Formula, Theory, Remark, Rate per path of exchange with a surface atom (25 °C) [s⁻¹], Rate per path of exchange with a surface atom (100 °C) [s⁻¹], Rate per path of exchange with a surface atom (250 °C) [s⁻¹], Rate per path of exchange with a surface atom (400 °C) [s⁻¹]
single Ru atom adsorbed on a pseudomorphic Ni bilayer on Cu(100), transition-state theory on PBEsol, "not checked against measurements; the added element's arrangement is assumed; the prefactor is assumed, and may be tenfold off", 9.9, 2000, 850000, 2.5e+07
isolated Ru adatom on Mo(110) with 25% Pd in the top layer, transition-state theory on r2SCAN+rVV10, "not checked against measurements; the added element's arrangement is assumed; the prefactor is assumed, and may be tenfold off", 0.00046, 0.63, 2400, 230000
a single Ru adatom on W(110) with Cu in a quarter of its top layer, transition-state theory on RPBE with r2SCAN+rVV10's prefactor, "not checked against measurements; the added element's arrangement is assumed; the prefactor is assumed, and may be tenfold off", 6.8e-06, 0.023, 240, 41000